compound  system  method  remark  result
[Ge(C3H2O4)2(H2O)2](aq)  octahedral, singlet, ligand bound by 4 carboxyl O; ligand, in any protonation state: malonate  B3LYP-D4/C-PCM with no outer waters  -  bond distance from germanium to the nearest carboxyl oxygen of the ligand 1.855 Å; longest Ge–O coordination bond length to a carboxyl donor atom 1.866 Å; Ge–OH₂ distance 2.006 Å
amorphous In-Ga-Zn oxide (In:Ga:Zn = 2:2:1)  O atom (bonded to 4 In at 2.10 to 2.65 Å), defect-free, quenched sample 7  HSE06 on r²SCAN geometries  such values missed their lab check; a learned potential made the glass  ¹⁷O QCC (C_Q) 3.56 MHz